{"formula": "Tl₃IBr₂", "sg": "P-3m1, no. 164", "xc": "r2SCAN + SOC", "energy separation of the spin-split valence bands [meV]": 0.00, "valence-band linear Rashba/Dresselhaus spin-splitting coefficient [eV Å]": 0.00, "conduction-band spin splitting Δc [meV]": 0.00, "SOC-induced spin-splitting parameter α (conduction band) [eV Å]": 0.00}